Computed values

MnGaSn (I4mm) by mBEEF => mean density of states in a window of roughly ±0.4 eV centred on E_F 0.540 states/eV per atom, largest single-site spin moment (m_max) 3.815 Bohr magnetons
ordered Ga0.6Al0.4Bi (I-4m2) by PET-OMAD-S (machine-learned potential) => average volume per atom 31.8 Å3/atom
TiRu4Al3 (P4/mmm) by HISS => mean density of states in a window of roughly ±0.2 eV centred on E_F 0.480 states/eV per atom
Ca2V2O7 (C2/m) by r²SCAN (remark: doubtful) => CBM effective mass 2.08 m0